* tetragonal BaF5Y in P4/mmm, Gd(Y) center, on 1 of 4 sublattice sites: GGA-PBEsol unit cell dimension a 3.846 angstrom, c 6.574 angstrom, mean distance between the dopant and its 8 nearest neighbours 2.312 angstrom, relative change in volume per atom 0.689 %
* Ni2Ag2In5Bi in P3m1, Pb substituting for In (6-fold site), 1 in 15: r2SCAN meta-GGA unit cell dimension a 4.550 angstrom, c 11.94 angstrom, mean distance between the dopant and its 6 nearest neighbours 2.827 angstrom, relative change in volume per atom 1.196 %
* monoclinic HgSe6Sn5 in C2/m: r2SCAN meta-GGA unit cell dimension a 7.308 angstrom, b-axis lattice constant 12.68 angstrom, c 7.309 angstrom, calculated density 6.588 g/cc, nearest-neighbor distance averaged over all atoms 2.958 angstrom, ∠(a, c) of the conventional cell 109.3 degrees
* CsTlCu2Cl4 in I222: r2SCAN meta-GGA unit cell dimension a 7.514 angstrom, b-axis lattice constant 8.021 angstrom, c 8.137 angstrom, calculated density 4.104 g/cc, nearest-neighbor distance averaged over all atoms 2.411 angstrom, minimum atomic pair distance r_min 2.117 angstrom